Simulation summary

* HfTiSn2C4 in P3m1, no. 156: PET-MAD-S 1.6+D3(BJ) (machine-learned potential) average volume per atom 15 Å³/atom